Simulation summary

crystal  symmetry  case  functional  remark  result
K<sub>2</sub>TlVSe<sub>4</sub>(001) surface  I-42m  15.3 Å slab  HSE06  -  calculated VBM–CBM gap 1.94 eV
Hf<sub>2</sub>TiSnS<sub>4</sub>Se<sub>4</sub>  C2/m  -  PET-MAD-S 1.6 (machine-learned potential)  doubtful: it includes the strain energy of another functional's geometry  energy of mixing ΔE<sub>mix</sub> (reference states: HfTiS<sub>2</sub>Se<sub>2</sub> and HfSnS<sub>2</sub>Se<sub>2</sub>, both in space group P2/m) 7.250 meV atom⁻¹
CdBi<sub>2</sub>  I4<sub>1</sub>22  Ag<sub>Cd</sub>, substituted fraction x = 1/8  HSE06  -  substitution energy 0.80 eV
Hf3Zr2TaN6  P3m1  P substituting for N (site 1 of 6), 4.17% P  v2-sregTM  -  electronic DOS in a window of about ±0.4 eV centered on the Fermi energy 0.292 states/eV per atom